Calculated properties

Task: estimate the PBEsol+DMFT result for the (010) surface of SrCuMnTe3 (space group P21/m) (6.2 Å film).
Answer: largest persistent d-electron local moment in the paramagnet 4.112 μ_B and maximum instantaneous local moment of a d shell 4.182 μ_B